Calculated properties

amorphous In-Ga oxide (In:Ga = 3:1), O atom (bonded to 2 In and 1 Ga at 1.88 to 2.12 Å), defect-free, quenched sample 3 by r2SCAN (remark: such values missed their lab check; a learned potential made the glass) -> ¹⁷O quadrupole coupling constant (C_Q) -3.96 MHz, EFG asymmetry parameter η 0.79
a-GaZnO (Ga:Zn = 2:1), O atom (bonded to 2 Ga and 1 Zn at 1.87 to 1.93 Å), quenched, defect-free, sample ID 1 by LAK on r²SCAN geometries (remark: such values missed their lab check; a learned potential made the glass) -> ¹⁷O quadrupole coupling constant (C_Q) 4.91 MHz